Compound; Symmetry; Method; Remark; Energy of mixing from Li2SnO3 and Li2TiO3 in the Cmmm structure [meV/atom]
SnTiLi4O6; C2/m; r2SCAN; doubtful: the cell and its end members may not have kept one structure; 23.07